DFT results

Ti4WRu3 (110) surface (P4/mmm, #123), slab thickness = 4.3 Å by r²SCAN+rVV10 → vacuum work function 4.23 eV
BaSrMgS2I2 (I4mm, #107) by r2SCAN meta-GGA → bulk modulus K 35 GPa
Hf4AuZnC2 (P-6m2) by r2SCAN meta-GGA → electronic DOS in a window of about ±0.4 eV centered on the Fermi energy 0.545 states/eV per atom
Zr2NbIn (P4/mmm), (110) surface, 7.5 Å film by LDA (VWN) (remark: doubtful: it includes the strain energy of another functional's geometry) → specific surface energy 1.82 J m-2
In2AlF6 (C2/m, #12), O replacing F (2-fold site), with 8.33% oxygen by HSE06 hybrid DFT (remark: doubtful: the average over energy may be far from the value at the Fermi level itself, and can even change the other way) → electronic DOS in a window of about ±0.4 eV centered on the Fermi energy 0.143 states/eV per atom
Pd13Tl9 (P-3m1, #164), neutral vacancy on the Pd sublattice (site 2 of 4), 44 atoms per supercell by DFT (PBEsol) → electronic DOS in a window of about ±0.4 eV centered on the Fermi energy 0.385 states/eV per atom
ordered Ta3W0.5Mo0.5 (100) surface (I4/mmm, #139), slab thickness = 11.4 Å by HISS (remark: doubtful: it includes the strain energy of another functional's geometry) → specific surface energy 2.96 J m-2
ScBi2S4Cl (C2/m, #12) by r²SCAN+D3(BJ)-ATM → directional harmonic mean hole mass ⟨1/mh*⟩⁻¹ 0.669 m_e